Within rev-vdW-DF2, Si in place of one Ti atom 0.2 Å below the Si/Ti-terminated Ti5Si3(0001) surface (remark: this method missed its lab check on pure metals; a whole plane shifted sideways, so it may depend on the slab's size) is found to have an energy to replace one titanium atom with silicon using the elemental solids as reservoirs of 0.39 eV and a segregation energy relative to the equivalent site 5.1 Å below the surface (negative if this site is favored) of -1.79 eV.